At the PBE level, Sr2TiZrO6 (#123) (remark: doubtful: it includes the strain energy of another functional's geometry) shows a ΔHf of -3.16 eV atom⁻¹.

At the LAK level, Cd3Sn5Se8 (#42) (remark: doubtful: it includes the strain energy of another functional's geometry) shows a ΔHf of -0.23 eV atom⁻¹.

At the LDA level, SnSi5C6 (#156) (remark: doubtful: it includes the strain energy of another functional's geometry) shows a ΔHf of -0.01 eV atom⁻¹.

According to LDA, CaOsO3 (#140) (remark: doubtful: it includes the strain energy of another functional's geometry) has a ΔHf of -2.05 eV atom⁻¹.